Simulation summary

According to PBEsol ΔSCF on r2SCAN+rVV10 geometries, an O atom (in C6H15O3Ti; bonded to H and Ti; accepting an H bond from O, donating an H bond to O) of the adsorbed product of the step O-Ti(OiPr)3* + H2O → O-Ti(OH)(OiPr)2* + iPrOH (earlier: Ti(OiPr)4 binds at O-H and loses OiPr as iPrOH) on TiO₂(001) (anatase, hydroxylated, terminal OH at 4.7 nm⁻²) (adsorbed at a surface density of 0.78 × 10¹⁴ per cm²) (remark: its lab check passed, but had no case like this; the real surface's full reconstruction is left out; the product may have lower forms) has an O 1s binding energy (referenced to the vacuum level of the adsorbate-free surface, calibrated to one measured line) of 536.78 eV and an O 1s relative binding energy (substrate line set to zero) of 1.09 eV.
At the RPBE//r2SCAN+rVV10 level, the reaction H* → H(g) (desorption of a radical) at a surface C atom at a step's edge on H-covered 4H-SiC(0001) with bilayer steps (2.62 nm² cell) (remark: not checked against measurements) shows a desorption energy (E_des) of 4.25 eV.
According to DFT-LDA, ZrO₂ (polar orthorhombic, No. 29) doped with Y and Nb on 6.25% and 6.25% of the cation sites respectively ((001) epitaxial film, 0% biaxial strain, alloy modeled by one Zr₂₈Y₂Nb₂O₆₄ SQS) (remark: not checked against measurements) has an a of 5.217 Å, a unit-cell edge b of 5.023 Å and a c of 5.039 Å.
At the CCSD(T)//ωB97X-D3(BJ) level, the gas-phase electron-impact dissociative ionization e + WO(NH₂)₂ → W(NH₂)₂⁺ + O + 2e (remark: not checked against measurements; some of this molecule's thresholds have a large triples correction) shows an Eth (thermochemical, 0 K) of 14.64 eV.
According to r2SCAN+rVV10, the reaction Cu(dmae)2* → Cu vacancy + Cu(dmae)2(g) (dmae = 2-dimethylaminoethoxide) at a top Cu atom (originally bonded to 4 Cl) on CuCl₂ (001) (1.67 nm² supercell) (remark: not checked against measurements; a ligand is more a radical than an anion; a lower magnetic state may exist; a state may be metastable; its electronic state is in doubt) has a desorption energy of the volatile etch product of 2.64 eV.
According to r2SCAN + a Boltzmann size-effect model, β-lithium aluminide (monocrystalline with (110) top facet, current flow in the plane of that facet and normal to [1-10], zero surface specularity) (remark: not checked against measurements; its bulk resistivity comes from a calculation that missed its lab check) has a line resistivity at 295 K (5 nm CD, aspect ratio 1) of 127 μΩ cm, a line resistivity at 295 K (10 nm CD, aspect ratio 1) of 84.5 μΩ cm and a line resistivity at 295 K (20 nm CD, aspect ratio 1) of 61.9 μΩ cm.
According to HSE06 ΔSCF on r2SCAN geometries, an O atom (of a hydroxyl; neighbours Ga at 1.91 Å (which has 4 O), Zn at 2.08 Å (5 O), In at 2.57 Å (6 O); H at 0.997 Å; 1.0 Å from the defect) at interstitial H (charge +1; as a hydroxyl; nearest metals Ga at 2.3 Å, Ga at 2.5 Å, Zn at 2.7 Å, Ga at 3.3 Å and In at 3.3 Å) in amorphous In-Ga-Zn oxide (In:Ga:Zn = 2:1:2) (remark: a learned potential made the glass; includes a lasting rearrangement of the glass; without the cell's charged background, about 0.2 eV higher per unit of positive charge) has a ΔBE(O 1s) relative to the O mean in the defect-free film of 1.62 eV.
At the r2SCAN meta-GGA level, an O atom (bonded to 2 In and 1 Zn; 2.88 Å from the defect) at interstitial H (charge -1; as H on metal; nearest metals In at 1.8 Å, In at 2.9 Å, Zn at 3.3 Å, In at 3.4 Å and Zn at 3.5 Å) in reduced-density amorphous InGaZnO₄ (ρ = 5.24 g cm⁻³) (remark: not checked against measurements; a learned potential made the glass; usually not the lowest form at this charge; without the cell's charged background, about 0.2 eV higher per unit of positive charge; with the core hole its sign may differ) shows an initial-state contribution to the O 1s binding energy shift from the average over O atoms in the defect-free film of -0.39 eV and an initial-state contribution to the O 1s binding energy shift, referenced to the same atom with no defect present of -0.57 eV.
According to optB88-vdW//rev-vdW-DF2, the reaction cyclo[C(CH2CH3)(Si)CHCHCHCH]* → (EtCp)* + Si* on Ni/Si-terminated NiSi(010) (axes b < a < c) (remark: the same calculation in rev-vdW-DF2 missed its lab check) has an ETS − EIS, with the adsorbed reactant as initial state of 0.51 eV.
At the transition-state theory on rev-vdW-DF2//r2SCAN+rVV10 level, the reaction C6H5S* + H2O → PhSH + OH* at a full inhibitor layer of benzenethiol (bound by PhSH + OH* → C6H5S* + H2O; 4.2 per nm²) on amorphous HfO₂ with 6.7 OH/nm² (1.19 nm² slab cell, gas phase at 10 Pa) (remark: r2SCAN+rVV10 missed its lab check on layers' densities and losses; one patch of a glass that a learned potential made; with estimated vibrations) shows an Ea for desorption of the gaseous product (Arrhenius, 250 °C) of 0.63 eV and a 250 °C desorption rate constant of the gaseous product, as log10(k/s⁻¹) of 10.8.
At the r2SCAN+rVV10 level, wurtzite GaN with Y on 8.33% of the cation sites ((0001) film at +1% biaxial strain, one quasi-random Ga44Y4N48 cell) shows a crystal volume per cation-sublattice site of 23.88 Å^3, a ratio of the c to the a lattice parameter of 1.586, a u_avg (wurtzite internal parameter) of 0.3825 and an average biaxial film stress σf (compressive negative) of 3.7 GPa.
At the r2SCAN + Boltzmann transport level, YNi₄Si (#65) (axes labelled so that a is shorter than b) (remark: this method missed its lab check) shows an a-axis phonon-limited resistivity at 373 K of 24.8 μΩ cm, a ρb(373 K), phonon-limited of 15.4 μΩ cm, an electron-phonon resistivity at 373 K along [001] of 19.5 μΩ cm and a directionally averaged electron-phonon resistivity at 373 K of 19.1 μΩ cm.
According to r2SCAN+rVV10//rev-vdW-DF2, the elementary step CH₃NH₂* + * → CH₃NH* + H* on Co(0001) (remark: not checked against measurements) has a reaction energy with each species adsorbed separately of -0.14 eV.
According to r2SCAN ΔSCF on r2SCAN+rVV10 geometries, a surface Zr atom (bonded to 6 O, and to N of the adsorbate; 1.2 Å below the adsorbate-free surface's top heavy atom) beside reacted trisilylamine (split into SiH3 (on O) and H6NSi2 (on Zr)) on bare monoclinic ZrO2(-111) (coverage 0.75 per nm²) (remark: its lab check passed, but had no case like this; its calibration, in a metal, may not carry over; other products may be lower; less sure for a transition metal in a compound) has a Zr 3d5/2 binding energy (referenced to the vacuum level of the adsorbate-free surface, calibrated to one measured line) of 186.46 eV.
At the ωB97M-V/SMD//B3LYP-D4 level, the Si-N bond-breaking reaction in wet etching of silicon nitride (modeled as a Si(NH₂)₃-N(SiH₃)₂ cluster) by aqueous HF₂⁻ with NH₄⁺ (extra explicit H2O: 3, etchant: 1 mol/L, preassociated, mechanism: associative) (remark: this method missed its lab check; probably overstates the barrier, as another protonated group would leave first; a lower path may exist; ωB97M-V's Si-N barriers are far below those from measured etch rates) shows a ΔE‡_elec(gas) contribution to ΔG‡ (25 °C) of 115.6 kJ mol⁻¹, a continuum solvation contribution to ΔG‡ at 25 °C of 4.4 kJ mol⁻¹, a zero-point energy contribution to the Gibbs free energy of activation at 25 °C of -13.9 kJ mol⁻¹, a thermal enthalpy correction to ΔG‡ (excluding ZPE) at 25 °C of 0.8 kJ mol⁻¹ and a −TΔ‡S (25 °C) of -3.8 kJ mol⁻¹.
At the r2SCAN meta-GGA level, ZrO₂ (polar orthorhombic, No. 29) doped with Mg and Nb on 3.12% and 6.25% of the cation sites respectively (zero stress, single Zr₂₉Nb₂MgO₆₄ SQS, single domain, axis 1 ∥ long axis, axis 3 ∥ P (fluorite reference)) (remark: not checked against measurements) shows an e33 of -1.57 C/m², an e31 of -2.34 C/m², an e32 of -2.03 C/m², an e15 of -0.36 C/m² and an e24 of 0.77 C/m².
According to PBEsol (partly with r2SCAN force constants) + T-matrix and Boltzmann transport, the point defect P_Al in α-alumina (#167) (uncharged defects, concentration 1×10^20 cm^-3) (remark: the same calculation in r2SCAN missed its lab check) has a κL (⊥ c, 300 K) of 29.1 W/mK and a κph(300 K) along c of 28.3 W/mK.
At the DFT (PBEsol) level, the band of the symmetric N-H stretch of weakly hydrogen-bonded NH2 bonded to Al (3 modes per cell) at the reacting site after the step N-H* + HfCl4 → N-HfCl3* + HCl on AlN(10-10) with 1 ML NH₂ atop surface Al and 1 ML H atop surface N (one per site) (0.9 nm² surface cell) (remark: the product may have lower forms) shows an average length of the bonds undergoing the stretching vibration of 1.026 Å.
At the ωB97M-V//ωB97X-D3(BJ) level, gaseous Fe(CO)(NO) (name: carbonyl(nitrosyl)iron) (remark: spin-contaminated; a ground state's spin is unsure) shows an energy of the relaxed cation relative to the cation at the neutral geometry of -0.41 eV.
According to rev-vdW-DF2, Si adlayer on the Ru(10-15) surface (supercell area of 1.35 nm²) has a Φ at 14.8 adsorbates per nm² of 4.84 eV and an average QTAIM (Bader) charge per adsorbate at 14.8 nm⁻² of 0.26 e.
At the ωB97M-V//ωB97X-D3(BJ) level, the gas-phase electron-impact dissociative ionization e + SiCl(NH₂)₂ → Si(NH₂)₂⁺ + Cl + 2e (remark: not checked against measurements) shows an Eth (thermochemical, 0 K) of 10.92 eV.
According to optB88-vdW//r2SCAN+rVV10, the reaction [C2H3O2]* + RuCpEt(CO)2 → [C2H3O2]Ru(C5H5)Et(CO)* + CO (RuCpEt(CO)2 = dicarbonyl(cyclopentadienyl)(ethyl)ruthenium) at a full inhibitor layer of acetic acid (bound by AcOH + OH* → C2H3O2* + H2O; 0.7 per nm²) on methylated a-SiO₂ representing SiOCH, with surface densities of 2.8 nm⁻² for Si-CH₃ and 1.4 nm⁻² for OH (surface cell area 1.45 nm²) (remark: not checked against measurements; one patch of a glass that a learned potential made; the slab may have a lower form) has a ΔE, separated reactants → adsorbed products of 1.08 eV and a reaction energy to the fully separated products, referenced to the separated reactants of 1.38 eV.
At the B3LYP-D4/C-PCM level, SiH₂(OH)–Si(SiH₃)(GeH₃)₂ in aqueous solution (bond at the dash intact, prior to any attack) shows a Si-Si bond distance (bond to the leaving group) of 2.343 Å.
According to HSE06 hybrid DFT, the point defect Ga_P in zinc blende indium phosphide (#216) (total magnetic moment 2 μB for q = +2 and 3 μB for q = +1) (remark: one charge is never the lowest (negative U); the same atoms are lower as another defect; the spin is unsure) has an E(1+/2+) - E_VBM of 0.05 eV and an E_CBM - E(1+/2+) of 1.30 eV.